Computed values

With DFT (r2SCAN), we obtain for anatase-type ZrO2 a calculated density of 4.75 g/cm³, an energy relative to the most stable decomposition products of 48 meV per atom and a cohesive energy (E_coh) of 7.48 eV per atom. As measured, ZrO2 (monoclinic, P21/c) has a cohesive energy of 7.63 eV per atom (atomization enthalpy at 298 K, thermochemical cycle). As measured, ZrO2 (phase not stated) has a density of 6.1 g/cm³ (ceramic, hot isostatically pressed).

With DFT (r2SCAN), we obtain for Ca2FePdH6 (C2/m) a calculated density of 3.88 g/cm³, an energy relative to the most stable decomposition products of 117 meV per atom and a cohesive energy (E_coh) of 3.14 eV per atom.

With DFT (r2SCAN), we obtain for chalcopyrite ZnSiAs2 a calculated density of 4.71 g/cm³, an energy relative to the most stable decomposition products of -107 meV per atom and a cohesive energy (E_coh) of 3.24 eV per atom. In the lab, it shows a density of 4.7 g/cm³ (chalcopyrite).

With DFT (r2SCAN), we obtain for ZnGeTeO6 (P312) a calculated density of 6.30 g/cm³, an energy relative to the most stable decomposition products of 8 meV per atom and a cohesive energy (E_coh) of 4.16 eV per atom.

Calculations on Ba5 Nb3 O13 Zr1 (No. 107) with DFT (r2SCAN) yield a calculated density of 6.46 g/cm³, an energy relative to the most stable decomposition products of 6 meV per atom, a cohesive energy (E_coh) of 6.47 eV per atom and a total density of states (TDOS) at EF of 0.22 per eV per atom.

Calculations on Ag6Sn (R-3m) with DFT (r2SCAN) yield a calculated density of 9.97 g/cm³, an energy relative to the most stable decomposition products of 37 meV per atom, a cohesive energy (E_coh) of 2.89 eV per atom and a total density of states (TDOS) at EF of 0.25 per eV per atom.

With DFT (r2SCAN), we obtain for Ca1 Ni2 Si2 (No. 139) a calculated density of 4.69 g/cm³, an energy relative to the most stable decomposition products of -39 meV per atom, a cohesive energy (E_coh) of 4.80 eV per atom and a total density of states (TDOS) at EF of 0.54 per eV per atom.

With DFT (r2SCAN), we obtain for Ni1 Pt7 Si4 (No. 111) a calculated density of 14.12 g/cm³, an energy relative to the most stable decomposition products of 22 meV per atom, a cohesive energy (E_coh) of 5.98 eV per atom and a total density of states (TDOS) at EF of 0.33 per eV per atom.

Calculations on K2 O2 Y1 (No. 164) with DFT (r2SCAN) yield a calculated density of 3.01 g/cm³, an energy relative to the most stable decomposition products of 118 meV per atom, a cohesive energy (E_coh) of 4.59 eV per atom and a total density of states (TDOS) at EF of 0.12 per eV per atom.

Calculations on Ge1 Hf1 N1 Ti2 (No. 63) with DFT (r2SCAN) yield a calculated density of 8.38 g/cm³, an energy relative to the most stable decomposition products of 33 meV per atom, a cohesive energy (E_coh) of 6.11 eV per atom and a total density of states (TDOS) at EF of 0.40 per eV per atom.

Calculations on NaLaFe6Pd2Sb24 (R-3) with DFT (PBEsol) yield a calculated density of 7.94 g/cm³ and an energy relative to the most stable decomposition products of -19 meV per atom.

Calculations on Li1 P1 Ru1 (No. 129) with DFT (PBEsol) yield a calculated density of 5.13 g/cm³ and a total density of states (TDOS) at EF of 0.31 per eV per atom.

Calculations on beta-As2Te3 with r2SCAN+D4 yield a calculated density of 6.20 g/cm³ and an energy relative to the most stable decomposition products of 19 meV per atom. When As2Te3 (C2/m) is measured, the density is 6 g/cm³ (300 K).

With revTPSS, we obtain for Fe3 Rh1 (No. 225) a calculated density of 9.19 g/cm³ and a total density of states (TDOS) at EF of 0.54 per eV per atom.

With r2SCAN+D4, we obtain for Se1 Ti1 (No. 187) a calculated density of 6.22 g/cm³, an energy relative to the most stable decomposition products of -37 meV per atom and a total density of states (TDOS) at EF of 0.17 per eV per atom.

Calculations on Be1 Ga2 O4 (No. 11) with DFT (r2SCAN) yield a calculated density of 4.49 g/cm³, an energy relative to the most stable decomposition products of 55 meV per atom and a cohesive energy (E_coh) of 5.26 eV per atom.

Calculations on B1 Cu1 Se2 (No. 33) with DFT (r2SCAN) yield a calculated density of 5.69 g/cm³, an energy relative to the most stable decomposition products of 44 meV per atom and a cohesive energy (E_coh) of 3.97 eV per atom.

With DFT (r2SCAN), we obtain for N3 Y2 Zr1 (No. 12) a calculated density of 6.33 g/cm³, an energy relative to the most stable decomposition products of 3 meV per atom, a cohesive energy (E_coh) of 6.69 eV per atom and a total density of states (TDOS) at EF of 0.18 per eV per atom.

Calculations on K4Sr3Bi(CO3)4SeF3 (Pmm2) with rev-vdW-DF2 yield a calculated density of 3.47 g/cm³ and an energy relative to the most stable decomposition products of 60 meV per atom.

Calculations on LiAl7 (P4/mmm) with DFT (r2SCAN) yield a calculated density of 2.54 g/cm³, an energy relative to the most stable decomposition products of 22 meV per atom, a cohesive energy (E_coh) of 3.37 eV per atom and a total density of states (TDOS) at EF of 0.35 per eV per atom.

Calculations on Nb2Be17 (R-3m) with DFT (PBEsol) yield a calculated density of 3.39 g/cm³ and a total density of states (TDOS) at EF of 0.21 per eV per atom. As measured, it has a density of 3.23 g/cm³ (hR19).

With optB86b-vdW, we obtain for BiInS2 (P-3m1) a calculated density of 6.05 g/cm³, an energy relative to the most stable decomposition products of 101 meV per atom and a total density of states (TDOS) at EF of 0.02 per eV per atom.

With DFT (r2SCAN), we obtain for H6 Lu1 Th2 (No. 139) a calculated density of 9.44 g/cm³, an energy relative to the most stable decomposition products of 0 meV per atom, a cohesive energy (E_coh) of 3.98 eV per atom and a total density of states (TDOS) at EF of 0.19 per eV per atom.

Calculations on Ru1 Ta2 W1 (No. 225) with DFT (r2SCAN) yield a calculated density of 16.56 g/cm³, an energy relative to the most stable decomposition products of -17 meV per atom, a cohesive energy (E_coh) of 7.87 eV per atom and a total density of states (TDOS) at EF of 0.25 per eV per atom.